Simulation summary

a-Hf2Si2O5N2, reaction Si-N + NH3 → Si-NH2 + H-N of one molecule with one Si-N bond, single representative site, d(Si–N) = 1.72 Å, attacked Si coordination: 2 O + 2 N, leaving N coordination: 3 Si, ∠Si–N–Si = 109° and 128° to the breaking bond by PBE0-D3(BJ) on r²SCAN+rVV10 geometries (remark: not checked against measurements; a learned potential made the glass; the search is unsure in glasses with a metal) => energy of the molecule beside the bond before it reacts (relative to the free gas and the empty glass) 0.21 eV
reaction Cu(P(CH3)3)(acac)(g) + 3/2 [AlI3]2(g) + 7/2 H2(g) → CuAl2(s) + Al(acac)I2(g) + P(CH3)3(g) + 7 HI(g), acac: acetylacetonate by optB88-vdW//rev-vdW-DF2 (remark: this method missed its lab check, putting depositions too far uphill) => electronic reaction energy 5.44 eV, reaction free energy with each gas at 1 bar (200 °C) 3.11 eV, reaction free energy with each gas at 1 bar (300 °C) 2.69 eV, reaction free energy with each gas at 1 bar (400 °C) 2.27 eV
slab of Si0.5Ge0.5(100) with OH and H bonded to the Si and Ge atoms of each dimer, respectively, on alternating sides of the row, etch step (*Ge)(*GeH)(*Si)Si(OH) + HCl(g) → (*Ge)(*GeH)SiCl(OH) + *SiH (HCl breaking the Si-Si back bond), central Si, starting bonds to O/Si/Ge/Ge = 1.66/2.36/2.40/2.47 Å, dissociation of the 2.36 Å bond, 1.22 nm² per cell by HSE06-D3(BJ)//r²SCAN+rVV10 (remark: its k-points omit Γ, so the gap may be too wide; one random arrangement of the alloy) => calculated gap of the thin slab with its surface states (before the step) 1.89 eV, highest occupied level of the slab (before the step, relative to vacuum) -4.99 eV, lowest unoccupied level of the slab (before the step, relative to vacuum) -3.10 eV, calculated gap of the thin slab with its surface states (at the transition state) 1.79 eV, calculated gap of the thin slab with its surface states (with the products adsorbed) 2.06 eV
bare W(100), one impact of a neutral 8 eV He atom, incident along the normal, on a line that passes 1.63 Å from W at the top and 1.06 Å from W 1.5 Å below the top, slab at 0 K, depths below the host's highest atom, negative above it by r²SCAN molecular dynamics (remark: one trajectory, not a mean) => depth of the projectile (at 0.7 fs) -3.12 Å, depth of the projectile (at 4 fs) -2.47 Å, depth of the projectile (at 7.4 fs) -1.82 Å, depth of the projectile (at 10.8 fs) -1.17 Å, depth of the projectile (at 14.6 fs) -0.53 Å, depth of the projectile (at 19 fs) 0.10 Å
monoclinic HfO2 [P21/c], interstitial Ru, charge -1, spin 1/2, about C1 symmetry, nucleus: Ru with 4 O at 2.04 to 2.28 Å and 5 Hf at 2.59 to 2.76 Å, part of the defect and with the most spin by HSE (remark: transition-metal guests' couplings missed their lab check; this charge is never the stable one; the orbital term is left out, and may be large) => isotropic ¹⁰¹Ru hyperfine coupling a -121 MHz, axial ¹⁰¹Ru hyperfine coupling b (A∥ = a + 2b) -23.5 MHz
amorphous In-Zn-O with In:Zn = 1:1, Zn atom (with a share of the trapped electrons; neighbours O at 1.82, 1.87 and 1.90 Å; nearest metal Zn at 2.89 Å; 3.33 Å from the defect) at an O vacancy (charge 0; the missing O was bonded to 3 In and 1 Zn; nearest metals Zn at 1.8 Å, In at 2.0 Å, In at 2.5 Å, In at 2.7 Å and Zn at 2.8 Å) by r²SCAN (remark: such values missed their lab check; a learned potential made the glass) => quadrupole coupling C_Q of ⁶⁷Zn 55.0 MHz, field-gradient asymmetry η 0.46
bare molybdenum(110), 1,2,4-triazole adsorbed, lateral cell area: 1.12 nm² by r²SCAN+rVV10 => shortest distance from the molecule's N to the surface's Mo 2.11 Å, shortest distance from the molecule's C to the surface's Mo 2.42 Å, elongation of the molecule's most stretched C-N bond on adsorption 11 %, net Bader charge of the adsorbed molecule -1.12 e
melt-quenched amorphous InGaZnO4 (quench rate 270 K/ps), Ga atom (bonded to 4 O; 3.41 Å from the defect) at interstitial H (charge -1; as a hydroxyl; nearest metals Zn at 2.5 Å, Ga at 2.8 Å, In at 2.9 Å, Zn at 3.0 Å and Ga at 3.1 Å) by r²SCAN (remark: such values missed their lab check; a learned potential made the glass; metals trap two of the electrons, and in HSE06 such forms are almost never as stable as charge +1; includes a lasting rearrangement of the glass) => quadrupole coupling C_Q of ⁷¹Ga 27.6 MHz, field-gradient asymmetry η 0.69
surface decomposition of SiICH3* to SiCH3* + I* on the Si termination of tetragonal-phase WSi2(112) by optB88-vdW//rev-vdW-DF2 (remark: the same calculation in rev-vdW-DF2 missed its lab check; the saddle is mainly another motion than the bond's breaking) => activation barrier from the adsorbed reactant 0.15 eV
anatase titanium dioxide, Cu-on-Ti substitution (Cu_Ti), charge 0, spin 3/2, about C2v symmetry, nucleus: O with 3 Ti at 1.92 to 2.00 Å, 3.83 Å from the atom with the most spin, mean of 4 alike by HSE (remark: a lower, rearranged state exists) => isotropic ¹⁷O hyperfine coupling a -2.69 MHz, axial ¹⁷O hyperfine coupling b (A∥ = a + 2b) -2.11 MHz, quadrupole coupling eQVzz/h of ¹⁷O -1.24 MHz, field-gradient asymmetry η 0.76, net spin on the atom (in its Voronoi cell) 0.034 electrons, net s spin on the atom (in its PAW sphere) 0.001 electrons
β-silicon nitride [P63/m], P-on-N substitution (P_N), nitrogen site having 3 silicon neighbours, mean distance 1.73 Å, excess of spin-up over spin-down worth 1 μB at charge +1 and 0 μB at charge 0, charge 0 relaxed to a metastable form by HSE (remark: one charge is never the lowest (negative U)) => transition level above valence band (+1/0) 1.99 eV, transition level below conduction band (+1/0) 3.78 eV
layered hexagonal Ga0.75Sc0.25N doped with 2.08 cat% Gd, held flat, stress-free, Ga35Sc12GdN48 SQS supercell, one configuration by r²SCAN+rVV10 (remark: not checked against measurements) => energy relative to the wurtzite phase 261.2 meV per formula unit
reaction NH3* → NH2* + H* on Ru(0001) precovered with 1.3 dmbd per nm², 1.59 nm² cell, dmbd: 2,3-dimethylbutadiene by optB88-vdW//rev-vdW-DF2 (remark: not checked against measurements) => reaction energy (each species adsorbed separately) -0.24 eV
gas-phase dissociative electron attachment e⁻ + Ru(acac)(CO) → Ru(CO)⁻ + acac, acac: acetylacetonato by ωB97M-V//ωB97X-D3(BJ) (remark: not checked against measurements) => thermochemical threshold energy at 0 K 2.90 eV
bcc V(110)/fcc Cu(111) interface, bottom-to-top order, 5:6 surface-cell match, maximum strain 1.9%, 19° twist between close-packed rows of successive crystals by GGA-PBEsol (remark: the same calculation in r2SCAN missed its lab check; an idealized interface) => work of adhesion (between the lower V and the upper Cu) 3.68 J/m²
monoclinic Nb7P4 [C2/m], r2SCAN-relaxed structure, b < c < a by r²SCAN + spin-orbit coupling + Boltzmann transport with a constant mean free path (remark: the same calculation in r2SCAN missed its lab check) => apparent carrier density from the size of the mean Hall coefficient at 295 K 2.26 ×10²² cm⁻³, Hall mobility at 295 K per nm of mean free path 1.26 cm²/(V s)
gaseous BrF, name: bromine monofluoride by ωB97M-V//ωB97X-D3(BJ) => change in the cation's energy on relaxing from the neutral's geometry -0.11 eV, change in the anion's energy on relaxing from the neutral's geometry -1.42 eV
methylated a-SiO2 (SiOCH model) with 2.8 Si-CH3 and 1.4 OH per nm², reaction O-H* + Ru(cymene)(chd) → O-Ru(chd)(cymene·H)* (Ru(cymene)(chd) = (1,3-cyclohexadiene)(p-cymene)ruthenium) at a full inhibitor layer of bis(dimethylamino)dimethylsilane (bound by SiMe2(NMe2)2 + H* → SiC4H12N* + C2H7N; 0.7 per nm²), lateral cell area 1.45 nm², under 10 Pa of gas by transition-state theory on optB88-vdW//r²SCAN+rVV10 (remark: not checked against measurements; an unconfirmed saddle; one patch of a glass that a learned potential made; the product can fall back, so it assumes a further step that takes 1 s; the slab may have a lower form; with estimated vibrations) => log10 of the net rate per site in s⁻¹, ignoring competing reactions (150 °C) -15.8, log10 of the net rate per site in s⁻¹, ignoring competing reactions (250 °C) -15.9, log10 of the net rate per site in s⁻¹, ignoring competing reactions (350 °C) -15.9
native-oxide model for ruthenium consisting of a disordered RuO2 layer on Ru(0001) with 3.8 OH per square nanometre, reaction [C2H3O2]* + Hf(NMe2)4 → NMe2* + [C2H3O2]Hf(NMe2)3* (Hf(NMe2)4 = tetrakis(dimethylamido)hafnium) at a full inhibitor layer of acetic acid (bound by AcOH + OH* → C2H3O2* + H2O; 3.8 per nm²), lateral cell area 1.57 nm², under 10 Pa of gas by transition-state theory on optB88-vdW//r²SCAN+rVV10 (remark: not checked against measurements; from a constrained structure, not a true saddle; its electronic state is in doubt; one patch of a glass that a learned potential made; other bonds change too; with estimated vibrations) => Arrhenius activation energy of the reaction from the adsorbed state (250 °C) 0.23 eV, log10 of the rate constant of the reaction from the adsorbed state in s⁻¹ (250 °C) 10.9, log10 of the reverse rate constant in s⁻¹ (250 °C) 8.4, log10 of the forward rate per site in s⁻¹, ignoring the reverse reaction (250 °C) 4.1
the bcc Mo(110) / Al3-terminated C15 Al2Ca(111) junction, listed from the bottom up, matched at 12:3 surface cells, strained by up to 2.6%, close-packed rows parallel by RPBE (remark: the same calculation in r2SCAN missed its lab check; an idealized interface) => work of adhesion (between the lower Mo and the upper Al2Ca) 3.18 J/m²
monoclinic ZrO2 [P21/c], Os on Zr's site, net spin 2 μB at charge +2 and 3 μB at charge +1 by r²SCAN (remark: a lower electronic state was found; such energies were too low in their lab check) => vertical emission energy if radiative (electron capture at charge +2) 1.67 eV
otherwise H-terminated Si(001)-(2×1) with rebonded SB steps, reaction Ga(CH3)3(g) → Ga(CH3)2* + CH3* (dissociative adsorption) at two neighbouring rebonded atoms at a step's foot (bare Si and bare Si), 4.73 nm² slab cell by r²SCAN+rVV10 => zero-point correction to the reaction energy (from the separated reactants to the product) 0.07 eV
the aqueous cleavage of the Si-Cl bond of Si(OH)3-Cl by HF2⁻, 3 further explicit waters, etchant at 1 mol/L, an alternative to the lowest path found, direct path with no adduct by ωB97M-V/C-PCM//B3LYP-D4 (remark: this method missed its lab check) => Gibbs energy barrier at 25 °C (largest rise from the reactants or any minimum reached first) 31.1 kJ/mol
reaction TiCpCl3(g) + 12 Al(CH3)2Cl(g) → Al3Ti(s) + 6 Al(CH3)Cl2(g) + 3 AlCl(g) + 5/2 C2H2(g) + 18 CH3(g) by ωB97M-V with measured sublimation enthalpies and rev-vdW-DF2's formation energy of the solid (remark: this method missed its lab check) => reaction enthalpy at 298 K 40.99 eV